Calculated properties

In2GaP3 (Cm) (Cm order) was studied in PBE0 (remark: doubtful: it includes the strain energy of another functional's geometry), where its energy per atom referenced to the Imm2 atomic arrangement equals 7.946 meV atom⁻¹.
C1 Hf1 N2 Ti2 (C2/c, no. 15) was studied in BLYP (remark: doubtful: it includes the strain energy of another functional's geometry), where its energy per atom referenced to the Imm2 atomic arrangement equals -9.123 meV atom⁻¹.
Within PBE+SOC, Ge3 Si2 Sn1 (Cc, no. 9) (remark: doubtful: it includes the strain energy of another functional's geometry) is found to have an energy per atom referenced to the Imm2 atomic arrangement of -2.472 meV atom⁻¹.
Al1 Ga2 In2 N5 (C2221, no. 20) was studied in r2SCAN (remark: doubtful: it includes the strain energy of another functional's geometry), where its energy per atom referenced to the Imm2 atomic arrangement equals -1.129 meV atom⁻¹.
Within HSE06, Cd2 Pb1 S3 (Cc, no. 9) (P1-ordered) (remark: doubtful: it includes the strain energy of another functional's geometry) is found to have an energy per atom referenced to the Imm2 atomic arrangement of -1.958 meV atom⁻¹.
As1 In3 Sb2 (Cc, no. 9) (P1 site ordering, fraction of unlike pairs = 56%) was studied in SevenNet-l3i5 (machine-learned potential), where its energy per atom referenced to the Imm2 atomic arrangement equals -0.696 meV atom⁻¹.
S2 Se1 Te2 Zn5 (F222, no. 22) was studied in PBE, where its energy per atom referenced to the Imm2 atomic arrangement equals 3.149 meV atom⁻¹.
Within HSE06, Al1 Ga2 In2 P5 (F222, no. 22) (remark: doubtful: it includes the strain energy of another functional's geometry) is found to have an energy per atom referenced to the Imm2 atomic arrangement of -2.460 meV atom⁻¹.
Al2 Ga1 Sb3 (Cm, no. 8) (Cm-ordered) was studied in MACE-MPA-0 (machine-learned potential), where its energy per atom referenced to the Imm2 atomic arrangement equals 0.186 meV atom⁻¹.
Within PW91, Cu2 Ge1 Se3 (Cm, no. 8) (remark: doubtful: it includes the strain energy of another functional's geometry) is found to have an energy per atom referenced to the Imm2 atomic arrangement of 49.49 meV atom⁻¹.
Al1 As3 Ga2 (Cm, no. 8) was studied in LDA (remark: doubtful: it includes the strain energy of another functional's geometry), where its energy per atom referenced to the Imm2 atomic arrangement equals -0.283 meV atom⁻¹.
As2 Ga3 P1 (Cm, no. 8) (Cm-ordered) was studied in MACE-MPA-0 (machine-learned potential), where its energy per atom referenced to the Imm2 atomic arrangement equals 5.711 meV atom⁻¹.
Within PW91, Ba1 O6 Sr1 Zr2 (P4/mmm, no. 123) (P4/mmm site ordering, fraction of unlike pairs = 33%) (remark: doubtful: it includes the strain energy of another functional's geometry) is found to have an energy per atom referenced to the Imm2 atomic arrangement of 9.420 meV atom⁻¹.
Al1 Ga1 In1 P3 (C2221, no. 20) was studied in PBE0 (remark: doubtful: it includes the strain energy of another functional's geometry), where its energy per atom referenced to the Imm2 atomic arrangement equals 0.546 meV atom⁻¹.
ScInGaN3 (C2/c) was studied in LDA (remark: doubtful: it includes the strain energy of another functional's geometry), where its energy per atom referenced to the Imm2 atomic arrangement equals -0.504 meV atom⁻¹.
Al3 As1 Sb2 (Cm, no. 8) was studied in PBE (remark: doubtful: it includes the strain energy of another functional's geometry), where its energy per atom referenced to the Imm2 atomic arrangement equals 7.890 meV atom⁻¹.
Within MACE-MPA-0 (machine-learned potential), Mg1 O3 Zn2 (Cc, no. 9) is found to have an energy per atom referenced to the Imm2 atomic arrangement of -0.771 meV atom⁻¹.
Within PET-OMat-S+D3(BJ) (machine-learned potential), Al2 Ga1 P3 (Cm, no. 8) is found to have an energy per atom referenced to the Imm2 atomic arrangement of -0.294 meV atom⁻¹.
Ge1 O2 Sn1 Sr6 (Pmma, no. 51) (Pmma site ordering, fraction of unlike pairs = 33%) was studied in PBEsol, where its energy per atom referenced to the Imm2 atomic arrangement equals -1.157 meV atom⁻¹.
Within vdW-DF-C09, BaSrTi2O6 (Amm2) (remark: doubtful: it includes the strain energy of another functional's geometry) is found to have an energy per atom referenced to the Imm2 atomic arrangement of -6.441 meV atom⁻¹.
Within PET-OMAD-S (machine-learned potential), C1 Hf1 N2 Zr2 (C2, no. 5) (C2 site ordering, fraction of unlike pairs = 50%) is found to have an energy per atom referenced to the Imm2 atomic arrangement of -2.869 meV atom⁻¹.
Within r2SCAN, Ba1 O6 Ru2 Sr1 (Pmma, no. 51) (Pmma site ordering, fraction of unlike pairs = 67%) (remark: doubtful: it includes the strain energy of another functional's geometry) is found to have an energy per atom referenced to the Imm2 atomic arrangement of 61.27 meV atom⁻¹.
Within PBE, MgAl2ZrO6 (Pmma) (Pmma order with 67% unlike pairs) (remark: doubtful: it includes the strain energy of another functional's geometry) is found to have an energy per atom referenced to the Imm2 atomic arrangement of -0.134 meV atom⁻¹.
Within GFN1-xTB (tight binding), Al1 Ga2 P3 (Cc, no. 9) is found to have an energy per atom referenced to the Imm2 atomic arrangement of -0.114 meV atom⁻¹.
Within TPSS, As1 Ga1 In2 Sb2 (C2/m, no. 12) (C2 site ordering, fraction of unlike pairs = 50%) (remark: doubtful: it includes the strain energy of another functional's geometry) is found to have an energy per atom referenced to the Imm2 atomic arrangement of -0.032 meV atom⁻¹.
N2 Ti1 V1 W2 (C2221, no. 20) was studied in PBEsol (remark: doubtful: it includes the strain energy of another functional's geometry), where its energy per atom referenced to the Imm2 atomic arrangement equals -3.267 meV atom⁻¹.
Ba1 O6 Pb1 Sn1 Ti1 (Aem2, no. 39) was studied in revPBE (remark: doubtful: it includes the strain energy of another functional's geometry), where its energy per atom referenced to the Imm2 atomic arrangement equals 1.170 meV atom⁻¹.
Within PBE, ScInAlN3 (C2/m) is found to have an energy per atom referenced to the Imm2 atomic arrangement of -9.662 meV atom⁻¹.
Within PET-OMat-S (machine-learned potential), In2GaAs3 (Cc) is found to have an energy per atom referenced to the Imm2 atomic arrangement of -2.102 meV atom⁻¹.
Cl4 I4 Nb1 Sb1 (Cmmm, no. 65) was studied in rev-vdW-DF2 (remark: doubtful: the cells may differ in a second way, such as a distortion that only some of them made, so their differences needn't come from the stated change), where its energy per atom referenced to the Imm2 atomic arrangement equals 0.390 meV atom⁻¹.
Within PBEsol, Cd2 Te3 Zn1 (Cc, no. 9) is found to have an energy per atom referenced to the Imm2 atomic arrangement of -1.518 meV atom⁻¹.
Within revPBE, HfNb3N4 (C2/c) (remark: doubtful: it includes the strain energy of another functional's geometry) is found to have an energy per atom referenced to the Imm2 atomic arrangement of -6.454 meV atom⁻¹.